First-principles data

Q: What does PBE give for Lu5Fe2C7 (Cmmm)?
A: The largest spin moment on one atom is 0.970 μB.

Task: estimate the r2SCAN+rVV10 result for cubic lanthanum cobaltite (Pm-3m, #221) (remark: doubtful).
Answer: largest spin moment on one atom 1.552 μB

In experiments on CrSb (hexagonal, P63/mmc), the ordered moment is 2.7 μB (for Cr, neutron diffraction).
Task: estimate the SCAN result for NiAs-type CrSb (P63/mmc) (spins alternating (0001) planes).
Answer: largest spin moment on one atom 3.127 μB

Q: What does PBE+U give for Hg2CrOF5 (P31, #144)?
A: The largest spin moment on one atom is 2.920 μB.

Task: estimate the PBE+U result for Cs3RbCo2O5 (C2/c, #15).
Answer: largest spin moment on one atom 2.880 μB

Q: What does PBE give for Zr3Mo4Mn6B (P63/mmc)?
A: The largest spin moment on one atom is 2.650 μB.

Task: estimate the r2SCAN result for LuFe4B3O10 (Cm).
Answer: largest spin moment on one atom 3.670 μB

Q: What does PBE+U give for FeTlOF3 (P21, #4)?
A: The largest spin moment on one atom is 4.300 μB.